Within PBE, Pb₂Si₄C₅Ge in #6 is found to have a mean interatomic distance between lead and its 4 nearest neighbouring atoms of 2.351 Å.
Within PBEsol, PbGe5 in P21 is found to have a mean interatomic distance between lead and its 4 nearest neighbouring atoms of 2.818 Å.
Within rVV10, PbGeF₄ in #4 is found to have a mean interatomic distance between lead and its 4 nearest neighbouring atoms of 2.513 Å.